Simulation summary

formula & space group & system & method & remark & result & experimental value \\
\hline
potassium orthogermanate & P$\bar{1}$ & at 300 K & r2SCAN & - & phonon thermal conductivity along the a axis 1.2 W m-1 K-1; κ$_L$ along b 1.0 W m-1 K-1; κ$_L$ along c 1.1 W m-1 K-1 & - \\
manganese dihydrogen diphosphate & C2/c & - & r2SCAN+U & - & averaged Mn self-IFC 140 N/m; averaged H self-IFC 197 N/m; averaged P self-IFC 1050 N/m; averaged O self-IFC 405 N/m & - \\
cadmium sulfate & Cmcm & - & r2SCAN & - & maximum polar-mode LO frequency ω$_{LO}$ 1248 cm^-1 & - \\
BiRuO4 & C2/c & - & r2SCAN & - & rms vibrational amplitude of O in the a direction at 298 K 0.086 Å; rms displacement u$_{rms}$ of O along [010] at T = 298 K 0.088 Å; rms thermal displacement of O atoms parallel to c at 298 K 0.079 Å & - \\
LuY$_3$O$_6$ & C2 & - & r2SCAN & - & maximum polar-mode LO frequency ω$_{LO}$ 622 cm^-1 & - \\
Ca$_4$Ru$_2$O$_9$ & P2$_1$/c & - & r2SCAN & without LO-TO splitting & highest-frequency Γ mode without LO–TO splitting 762 cm^-1 & - \\
CaBi$_2$O$_4$ & C2/m & at 600 K & r2SCAN+rVV10 & - & phonon frequency at 50% of cumulative κ$_{lat}$ (grain size 100 nm) 63 cm^-1; phonon frequency at 90% of cumulative κ$_{lat}$ (grain size 100 nm) 274 cm^-1 & - \\
face-centered cubic palladium & - & at 600 K & r2SCAN & - & median mean free path Λ of thermal energy carriers 4.6 nm; thermal-conductivity-weighted median phonon group velocity 2.1 km/s; median phonon lifetime (heat-carrying modes) 1.8 ps & - \\
AgHg$_2$InTe$_4$ & I$\bar{4}$2m & free carriers (electrons) & HSE06 + SOC & - & absolute Seebeck coefficient S(T = 900 K) at doping level N = 1e+18 cm⁻³ -139 uV/K; absolute Seebeck coefficient S(T = 900 K) at doping level N = 1e+19 cm⁻³ -113 uV/K & - \\
SrCu$_2$(TeO$_3$)$_2$Cl$_2$ & P2$_1$ & at 600 K & r2SCAN & - & phonon frequency at which cumulative κ$_{lat}$ reaches 50% of the total 37 cm^-1; phonon frequency at which cumulative κ$_{lat}$ reaches 90% of the total 111 cm^-1 & - \\
TmBi$_2$O$_4$Cl & P4/mmm & - & r2SCAN + SOC & - & thermoelectric power of the undoped crystal at 900 K -633 uV/K & - \\
Ba2MgS3 & Pnma & - & r2SCAN+rVV10 & - & rms vibrational amplitude of Ba in the a direction at 298 K 0.101 Å; rms displacement u$_{rms}$ of Ba along [010] at T = 298 K 0.093 Å; rms thermal displacement of Ba atoms parallel to c at 298 K 0.099 Å; rms vibrational amplitude of Mg in the a direction at 298 K 0.096 Å; rms displacement u$_{rms}$ of Mg along [010] at T = 298 K 0.097 Å; rms thermal displacement of Mg atoms parallel to c at 298 K 0.102 Å & - \\
MnFe$_3$Al$_4$ & P4/mmm & - & r2SCAN & - & max. phonon frequency 419 cm^-1; phonon band center 249 cm^-1; equivalent Debye temperature for the first phonon frequency moment 478 K; width of the largest phonon bandgap 0 cm^-1; zero-point vibrational energy (ZPVE) 46.3 meV per atom; c$_V$(298 K) 0.531 J/g·K & - \\
calcium carbide & Immm & - & HSE06 & - & electronic dielectric constant 3.52; index of refraction (n) 1.88; optical anisotropy Δn 0.247; electronic zero-frequency reflectivity R(0) 0.093; high-frequency polarizability α$_∞$ 5.34 Å³ per formula unit & CaC2 (I4/mmm): refractive index 1.75; CaC2 (orthorhombic): size of the birefringence 0.05 \\
Sr4CoMn2O9 & P1 & - & r2SCAN+U and HSE06 & - & electronic dielectric constant 4.23; lattice contribution to the static dielectric constant 13.4; index of refraction (n) 2.06; optical anisotropy Δn 0.209; electronic zero-frequency reflectivity R(0) 0.119; high-frequency polarizability α$_∞$ 25.6 Å³ per formula unit & - \\
TmPdAs & Pnma & free holes & HSE06 & - & absolute Seebeck coefficient S(T = 600 K) at doping level N = 1e+18 cm⁻³ -7 uV/K; absolute Seebeck coefficient S(T = 600 K) at doping level N = 1e+19 cm⁻³ 15 uV/K; absolute Seebeck coefficient S(T = 600 K) at doping level N = 1e+20 cm⁻³ 61 uV/K & - \\
L21 Ni$_2$HfGa & - & - & PBEsol + SOC & - & Eliashberg coupling constant λ 0.87; relative contribution of the three lowest phonon branches to λ 72 %; superconducting T$_c$ 4.2 K; T$_c$ (anisotropic) 4.4 K; McMillan superconducting critical temperature 4.5 K; superconducting transition temperature from the Allen–Dynes formula 4.7 K & - \\
CaZn$_2$F$_6$ & P$\bar{3}$1m & free holes & HSE06 + SOC & - & absolute Seebeck coefficient S(T = 900 K) at doping level N = 1e+18 cm⁻³ 866 uV/K; absolute Seebeck coefficient S(T = 900 K) at doping level N = 1e+19 cm⁻³ 668 uV/K; absolute Seebeck coefficient S(T = 900 K) at doping level N = 1e+20 cm⁻³ 469 uV/K; absolute Seebeck coefficient S(T = 900 K) at doping level N = 1e+21 cm⁻³ 271 uV/K & - \\
LiLa$_2$ReO$_6$ & P2$_1$/c & - & r2SCAN and HSE06 & - & maximum polar-mode LO frequency ω$_{LO}$ 691 cm^-1 & - \\
Zr5AlSn3 & P63/mcm & - & PBEsol + SOC & - & electron-phonon resistivity at 300 K 69.0 μΩ·cm & - \\
SrIr2O6 & P-31m & - & r2SCAN and PBEsol+U & - & maximum polar-mode LO frequency ω$_{LO}$ 601 cm^-1 & - \\
SrCo$_3$(P$_2$O$_7$)$_2$ & P2$_1$/c & at 600 K & r2SCAN+U & - & phonon frequency at which cumulative κ$_{lat}$ reaches 50% of the total 60 cm^-1; phonon frequency at which cumulative κ$_{lat}$ reaches 90% of the total 205 cm^-1 & - \\
K3Cu3As2 & R-3m & at 300 K & r2SCAN & - & median mean free path Λ of thermal energy carriers 9.3 nm; thermal-conductivity-weighted median phonon group velocity 2.1 km/s; median phonon lifetime (heat-carrying modes) 4.0 ps & - \\
Ca2TiO4 & I4/mmm & holes & HSE06 + SOC & - & absolute Seebeck coefficient S(T = 600 K) at doping level N = 1e+18 cm⁻³ 715 uV/K; absolute Seebeck coefficient S(T = 600 K) at doping level N = 1e+19 cm⁻³ 517 uV/K; absolute Seebeck coefficient S(T = 600 K) at doping level N = 1e+20 cm⁻³ 321 uV/K; absolute Seebeck coefficient S(T = 600 K) at doping level N = 1e+21 cm⁻³ 141 uV/K & - \\
CsMnAs & P4/nmm & - & r2SCAN+rVV10 & - & rms thermal displacement of Cs atoms parallel to c at 298 K 0.123 Å; r.m.s. amplitude of thermal vibration of Cs transverse to the c-axis at T = 298 K 0.130 Å; rms thermal displacement of Mn atoms parallel to c at 298 K 0.113 Å; r.m.s. amplitude of thermal vibration of Mn transverse to the c-axis at T = 298 K 0.099 Å; rms thermal displacement of As atoms parallel to c at 298 K 0.115 Å; r.m.s. amplitude of thermal vibration of As transverse to the c-axis at T = 298 K 0.095 Å & - \\
InSbSe$_4$ & P2/m & - & HSE06 + SOC & - & thermoelectric power of the undoped crystal at room temperature -43 uV/K; thermoelectric power of the undoped crystal at 600 K -26 uV/K; thermoelectric power of the undoped crystal at 900 K -35 uV/K & - \\
CsTlO2 & R-3m & - & r2SCAN & - & d$_{NN}$(Tl–O) 2.35 Å; d$_{NN}$(Cs–O) 3.01 Å & - \\
lithium sodium tetraborate & Fdd2 & - & r2SCAN & - & static k value 6.0 & - \\
MnB & Cmcm & - & r2SCAN & - & √⟨u²⟩ per Cartesian component for Mn at 0 K 0.035 Å; √⟨u²⟩ per Cartesian component for B at 0 K 0.053 Å & - \\
Sc2S3 & Fddd & - & r2SCAN & - & average linear CTE at 100 K 5.5 ppm/K; average linear CTE at 200 K 9.5 ppm/K; average linear CTE at room temperature 10.8 ppm/K; average linear CTE at 400 K 11.3 ppm/K; average linear CTE at 500 K 11.5 ppm/K; average linear CTE at 700 K 11.7 ppm/K & - \\
Sc2CrTeO8 & Cmmm & - & r2SCAN & - & √⟨u²⟩ per Cartesian component for Sc at 298 K 0.065 Å; √⟨u²⟩ per Cartesian component for Cr at 298 K 0.058 Å; √⟨u²⟩ per Cartesian component for Te at 298 K 0.051 Å; √⟨u²⟩ per Cartesian component for O at 298 K 0.075 Å & - \\
In$_2$TeSe$_4$ & I4/m & - & r2SCAN & - & E$_g$ at room temperature (r2SCAN+rVV10) 1.27 eV & - \\